With MS1, we obtain for NbHfPt2S8 (space group C2/m) (remark: doubtful: it includes the strain energy of another functional's geometry) an E$_{form}$ of -0.81 eV per atom.
With TM, we obtain for NbRh2 (space group I4/mmm) an E$_{form}$ of -0.28 eV per atom.
With WC, we obtain for BaMoO$_{6}$P (space group P312) (remark: doubtful: it includes the strain energy of another functional's geometry) an E$_{form}$ of -2.28 eV per atom.
With PET-OMat-S (machine-learned potential), we obtain for MgMn3Te4 (space group P-43m) (remark: not the ground state) an E$_{form}$ of -0.29 eV per atom.
With PET-OMat-S (machine-learned potential), we obtain for Co$_{4}$Rh$_{3}$Ru (space group Cm) an E$_{form}$ of 0.10 eV per atom.
With GGA-PBEsol, we obtain for MoO$_{6}$Y$_{2}$ (space group Ccce) an E$_{form}$ of -3.02 eV per atom.
Calculations on CrB-type GeY (space group Cmcm) with GGA-PBEsol yield an E$_{form}$ of -0.98 eV per atom.
Calculations on Ti2Co3Ge (space group P63/mmc) with AM05 (remark: doubtful: it includes the strain energy of another functional's geometry) yield an E$_{form}$ of -0.53 eV per atom.
Calculations on C$_{4}$CoHgN$_{4}$Se$_{4}$ (space group I$\bar{4}$) with r²SCAN (remark: doubtful: it includes the strain energy of another functional's geometry) yield an E$_{form}$ of 0.20 eV per atom.
Calculations on FeSnY$_{3}$ (space group Pm$\bar{3}$m) with RPA@r2SCAN (remark: doubtful: it includes the strain energy of another functional's geometry) yield an E$_{form}$ of -0.08 eV per atom.
Calculations on AgAu$_{3}$Bi$_{2}$In$_{2}$ (space group Fmmm) with PET-MAD-S 1.6 (machine-learned potential) (remark: doubtful: it relaxed to a cell whose proportions differ from the given one's by over 8%) yield an E$_{form}$ of 0.04 eV per atom.
With HSE06+D3(BJ), we obtain for C$_{12}$H$_{12}$Br$_{4}$CuN$_{2}$ (space group P$\bar{1}$) an E$_{form}$ of -0.16 eV per atom.
Calculations on Bi$_{2}$LiNaTe$_{4}$ (space group Imma) (46% unlike-species pairs, Imma ordering) with SOGGA (remark: doubtful: it includes the strain energy of another functional's geometry) yield an E$_{form}$ of -0.48 eV per atom.
Calculations on SrCuSi2 (space group Cmcm) with DFT-LDA (remark: doubtful: it includes the strain energy of another functional's geometry) yield an E$_{form}$ of -0.44 eV per atom.
Calculations on Ta2RuCo (space group P4/mmm) with SCAN (remark: doubtful: it includes the strain energy of another functional's geometry) yield an E$_{form}$ of -0.33 eV per atom.
Calculations on W4Ru3Ir (space group Fmm2) with r²SCAN yield an E$_{form}$ of 0.00 eV per atom.
Calculations on Ge$_{5}$Se$_{8}$Sn$_{3}$ (space group Cm) (75% unlike-species pairs, Cm ordering) with PET-MAD-S 1.6 (machine-learned potential) (remark: doubtful: it includes the strain energy of another functional's geometry) yield an E$_{form}$ of -0.28 eV per atom.
With WC, we obtain for PbPt$_{2}$Sc (space group Cmcm) (remark: doubtful: it includes the strain energy of another functional's geometry) an E$_{form}$ of -0.77 eV per atom.
Calculations on F$_{6}$MoNaRb (space group P312) with WC (remark: doubtful: it includes the strain energy of another functional's geometry) yield an E$_{form}$ of -2.65 eV per atom.
With GGA-PBEsol, we obtain for Cd$_{5}$Pb$_{2}$SeTe$_{6}$ (space group R3m) an E$_{form}$ of -0.31 eV per atom.
Calculations on CdCs$_{2}$Se$_{3}$SnTe (space group Cm) with MACE-MPA-0 (machine-learned potential) yield an E$_{form}$ of -0.80 eV per atom.
With r²SCAN, we obtain for Cu$_{2}$Rh$_{5}$ (space group Immm) an E$_{form}$ of 0.05 eV per atom.
With MACE-MPA-0 (machine-learned potential), we obtain for Fe$_{2}$GaLa (space group P6$_{3}$/mmc) an E$_{form}$ of -0.17 eV per atom.
With optB86b-vdW, we obtain for Mg$_{3}$Pd$_{2}$Y (space group P6/mmm) an E$_{form}$ of -0.53 eV per atom.
Calculations on Pt$_{8}$Zr (space group I4/mmm) with r²SCAN yield an E$_{form}$ of -0.55 eV per atom.
With r2SCAN+D3(BJ), we obtain for C$_{7}$H$_{4}$BrNO (space group P2$_{1}$) an E$_{form}$ of -0.01 eV per atom.
Calculations on Cr2MoAu12 (space group I4/m) with GGA-PBEsol yield an E$_{form}$ of 0.10 eV per atom.
Calculations on Al3As2Sb (space group P-3m1) with GGA-PBEsol yield an E$_{form}$ of -0.16 eV per atom.
With r2SCAN+D3(BJ), we obtain for Pt$_{2}$SSe$_{5}$Ti (space group Cm) an E$_{form}$ of -0.73 eV per atom.
With HSE, we obtain for Sn2Si2CGe3 (space group Cmm2) (remark: doubtful: it includes the strain energy of another functional's geometry) an E$_{form}$ of 0.36 eV per atom.
Calculations on YTaN2 (space group P3m1) (P3m1 order with 12% unlike pairs) with r²SCAN yield an E$_{form}$ of -1.42 eV per atom.
Calculations on Cs$_{2}$F$_{5}$Ni (space group P4/mmm) with WC (remark: doubtful: it includes the strain energy of another functional's geometry) yield an E$_{form}$ of -2.31 eV per atom.